Calculated properties

BLYP run on monoclinic Be2Ge2PAs3 (C2), germanium-site lead, 1/8 substitution (remark: doubtful: it includes the strain energy of another functional's geometry) finished: ΔE_sub = 0.9 eV
r²SCAN run on VSn (I4/mmm), (001) surface, 14.8 Å film finished: WF = 4.5 eV
HSE06 run on Ni2GaP, (010) slab, ~8 Å thick, indexed on the ordered crystal's axes finished: N(E) within ~0.2 eV of EF = 0.379 states/eV per atom
r²SCAN run on Ca2Ag (I4/mmm) finished: a = 3.721 Å, unit-cell edge length c = 13.34 Å, calculated density = 3.381 g cm⁻³, mean nearest-neighbour (NN) spacing = 3.189 Å, shortest interatomic distance d_min = 3.189 Å